First-principles data

HISS predicts that a (100)-oriented surface of CoIn2 (Fddd, orthorhombic) (6.4 Å film) has a calculated band gap of 0.00 eV.

LDA predicts that a film, in (010) orientation, of TiIr (about 8 Å thick ({110} on the underlying tetragonal axes)) has a calculated band gap of 0.00 eV.

r²SCAN+rVV10+SOC predicts that NaRaIrH6 (F-43m, cubic) has a calculated band gap of 3.21 eV.

HSE06 gives the (11-20) surface of Sr2AsCl (R-3m) (8.9 Å film) a calculated band gap of 1.56 eV.